DFT results

When AuLa<sub>2</sub>Rh in R3m is calculated with DFT-HSE06, the lowest optical phonon frequency at Γ (imaginary shown as negative) is 65.12 1/cm.

We ran DFT-r2SCAN on CdPb<sub>2</sub>S<sub>2</sub>Se in Cm ((001) biaxial strain, ε<sub>∥</sub> = +3%, ε<sub>⊥</sub> = 0) and found that its lowest optical phonon frequency at Γ (imaginary shown as negative) is 35.58 1/cm, its direction-averaged optical dielectric constant is 9.219 and its long-wavelength refractive index n<sub>∞</sub> averaged over polarisation directions is 3.036.

When Cd<sub>4</sub>PbSeTe<sub>4</sub> in I4/mmm is calculated with PET-MAD-S 1.6 (machine-learned potential), the lowest optical phonon frequency at Γ (imaginary shown as negative) is 23.81 1/cm.

When gadolinium vanadate (GdVO<sub>4</sub>) in P4/nbm (-3% uniaxial strain parallel to [110]) is calculated with DFT-HSE06, the lowest optical phonon frequency at Γ (imaginary shown as negative) is 104.9 1/cm.

We ran SevenNet-l3i5 (machine-learned potential) on NiPd<sub>5</sub> in P-62m and found that its lowest optical phonon frequency at Γ (imaginary shown as negative) is 87.59 1/cm.

We ran SevenNet-l3i5 (machine-learned potential) on BaHNaO in P4/nmm and found that its lowest optical phonon frequency at Γ (imaginary shown as negative) is -217.8 1/cm.

We ran DFT-HSE06 on NiTeZn in P4/nmm and found that its lowest optical phonon frequency at Γ (imaginary shown as negative) is 32.01 1/cm.

We ran optB88-vdW on MoNb<sub>2</sub>Zn in P4/mmm and found that its lowest optical phonon frequency at Γ (imaginary shown as negative) is 132.7 1/cm.

We ran HSE12s on Pt<sub>2</sub>RhZn in P4/mmm and found that its lowest optical phonon frequency at Γ (imaginary shown as negative) is 113.1 1/cm.

We ran DFT-r2SCAN on Al<sub>4</sub>NbSc in F-43m and found that its lowest optical phonon frequency at Γ (imaginary shown as negative) is 149.3 1/cm.

When As<sub>2</sub>Ga<sub>6</sub>InP<sub>5</sub> in R3m is calculated with DFT-PBEsol, the lowest optical phonon frequency at Γ (imaginary shown as negative) is 33.66 1/cm.

We ran HISS on Pd<sub>3</sub>Si in Pm-3m (fixed Ni<sub>3</sub>Si cell) and found that its lowest optical phonon frequency at Γ (imaginary shown as negative) is 240.0 1/cm.